Calculated properties

[PBEsol] monoclinic zirconium oxide [P21/c, #14], Ru_i migration, path: the lowest for long-range travel within one plane, charge +1 (remark: a rival form or path lies close; the supercell may bias an open shell's anisotropy; not checked against measurements): lowest principal value of the saddle's elastic dipole less the ground state's orientation average (positive if it expands the crystal) = -6.0 eV, middle principal value of the saddle's elastic dipole less the ground state's orientation average (positive if it expands the crystal) = 6.3 eV, highest principal value of the saddle's elastic dipole less the ground state's orientation average (positive if it expands the crystal) = 12.3 eV